| Compound | Symmetry | Method | Formation energy per atom [eV/atom] |
|---|---|---|---|
| Ge5 Sn3 | P-43m | DFT-PBEsol | 0.04 |